First-principles data

| Crystal | System | Functional | Remark | Result |
|---|---|---|---|---|
| Fm-3m K2PtCl6(110) on F-43m ZnSe(110) | - | r2SCAN+rVV10 | - | work of separation 0.11 J/m²; shortest distance across 2.68 Å; interface dipole -0.58 eV |
| TiN(001) contact to Si(001) with arsenic substituted for silicon at the interface | 1.35×10¹⁴ atoms/cm² | r2SCAN | an idealized interface; this method failed its lab check | electron barrier 0.30 eV; hole barrier 0.48 eV |
| Fm-3m lithium chloride (100)/Pnma Ba3GeO(010) heterojunction | - | r2SCAN+rVV10 with HSE06 band edges | - | valence offset (film less substrate) -6.49 eV; conduction offset (film less substrate) 0.82 eV |
| Pa-3 magnesium ditelluride (110) grown on P4mm barium titanate (110) | - | r2SCAN+rVV10 | - | work of separation 1.00 J/m²; shortest distance across 1.92 Å; interface dipole 0.81 eV |